DFT results

| Crystal | Space group | System | Method | Result |
|---|---|---|---|---|
| Hf2Sb (001) | I4/mmm, tetragonal | 9.4 Å thick film | HSEsol | mean density of states in a window of roughly ±0.2 eV centred on E_F 1.140 states/eV per atom |
| InGa5N3PAs2 | Cm, monoclinic | - | MS-B86bl | mean density of states in a window of roughly ±0.4 eV centred on E_F 0.124 states/eV per atom |